According to HISS, trigonal V₂W₃CN₄ in P3m1, No. 156 has a N(E) within ~0.4 eV of EF of 0.320 states/eV per atom.
According to DFT (r2SCAN), a phosphorus-on-tellurium substitution (6-fold site) in a sheet of VTe₅ (1 out of 30) (remark: doubtful) has a vacuum work function of 4.54 eV.
According to r²SCAN+rVV10, Pd substituting for Sn in Cu2HgSnTe4 in I-42m (1 in 4) has a substitutional energy of 0.75 eV.
At the r²SCAN+D3(BJ) level, a sheet of Tl2O2ClBr in Pmm2 (1 layer) shows an electron effective mass of 0.35 m₀.